Calculated properties

SbFeO2F2 (C2/c, monoclinic), Ge substitutional on Sb (Ge_Sb), sublattice concentration 1/6 / r2SCAN meta-GGA (remark: doubtful) / total magnetic moment per cell 0.023 μ_B / maximum site-projected spin moment 4.084 μ_B
YKFr2Br6 (Fm-3m, cubic), neutral antisite Y on the K sublattice (Y_K), 40-atom host supercell / SOGGA (remark: doubtful: the moment doesn't fit the electron count, so bands are partly filled on this k-mesh) / total magnetic moment per cell 1.755 μ_B / maximum site-projected spin moment 0.574 μ_B
hexagonal diamond Si (P63/mmc, hexagonal), substitutional Ag (Ag_Si), sublattice concentration 1/48 / r2SCAN meta-GGA (remark: doubtful: the moment doesn't fit the electron count, so bands are partly filled on this k-mesh) / total magnetic moment per cell 1.498 μ_B / maximum site-projected spin moment 0.120 μ_B
PtMgO3 (R3c, rhombohedral), In substitutional on Mg (In_Mg), sublattice concentration 1/8 / DFT (PBEsol) (remark: doubtful) / total magnetic moment per cell 0.354 μ_B / maximum site-projected spin moment 0.033 μ_B
HfLa2SrO6 (R3, rhombohedral), neutral La vacancy (V_La) (site 1 of 2), 40-atom host supercell / r2SCAN meta-GGA / total magnetic moment per cell 3 μ_B / maximum site-projected spin moment 0.549 μ_B
ReCa2LiO6 (C2/m, monoclinic), neutral O vacancy (V_O) (2-fold site), 40-atom host supercell / DFT (PBEsol) (remark: doubtful: the moment doesn't fit the electron count, so bands are partly filled on this k-mesh) / total magnetic moment per cell 1.778 μ_B / maximum site-projected spin moment 0.284 μ_B
InBiSb2Te6, As substitutional on Te (As_Te) (next to 1 In and 2 Sb) in a sheet, sublattice concentration 1/12 / DFT (PBEsol) (remark: doubtful) / total magnetic moment per cell 0.307 μ_B / maximum site-projected spin moment 0.021 μ_B
AuMn2CrN (P2, monoclinic), Sb substitutional on Au (Sb_Au), sublattice concentration 1/6 / HISS / total magnetic moment per cell 0.737 μ_B / maximum site-projected spin moment 3.738 μ_B
ScLaO3 (P-6m2, hexagonal), neutral O vacancy (V_O), 45-atom host supercell / DFT-LDA / total magnetic moment per cell 0.000 μ_B / maximum site-projected spin moment 0.000 μ_B
AgNCO (P21/m, monoclinic), Mn substitutional on Ag (Mn_Ag), sublattice concentration 1/8 / vdW-DF-cx / total magnetic moment per cell 4 μ_B / maximum site-projected spin moment 3.853 μ_B
In2Ge2O7 (Fd-3m), Mn substituting for Ge, 1 in 8 / r2SCAN+rVV10 / total magnetic moment per cell 3 μ_B / maximum site-projected spin moment 2.659 μ_B
In3BAs2Sb2 (P1, triclinic), Fe substitutional on In (Fe_In) (site 1 of 3), sublattice concentration 1/12 / DFT (PBEsol) (remark: doubtful: the moment doesn't fit the electron count, so bands are partly filled on this k-mesh) / total magnetic moment per cell 3.442 μ_B / maximum site-projected spin moment 2.649 μ_B
RhAgF4 (C2/c, monoclinic), neutral Ag vacancy (V_Ag), 24-atom host supercell / r2SCAN+D3(BJ) / total magnetic moment per cell 0.999 μ_B / maximum site-projected spin moment 0.166 μ_B
Bi3SbSTe5 (Cm), neutral Bi-on-Te antisite (site 2 of 5), 30-atom cell / HSE06+D3(BJ) (remark: doubtful) / total magnetic moment per cell 0.500 μ_B / maximum site-projected spin moment 0.100 μ_B
Mn2Rh6B (Fm-3m), neutral B vacancy, 36-atom cell / HSE06 hybrid DFT (remark: doubtful) / total magnetic moment per cell 39.22 μ_B
AlNiCoTa (F-43m, cubic), Nb substitutional on Ta (Nb_Ta), sublattice concentration 1/8 / DFT (PBEsol) / total magnetic moment per cell 0.095 μ_B